DFT results

HISS gives oxygen vacancy with 2 incorporated hydrogen atoms near the interface of amorphous HfO₂ on amorphous SiO₂ (z = 1.2 Å into amorphous HfO₂, with z = 0 at interface 1) (remark: one site in one model; a metastable level in HSE06; the passivant doesn't stay bonded at the defect; the same calculation in HSE06 missed its lab check) a transition level above valence band of amorphous HfO2 (+4/+3) of 4.63 eV and a transition level above valence band of amorphous HfO2 (+3/+2) of 2.01 eV.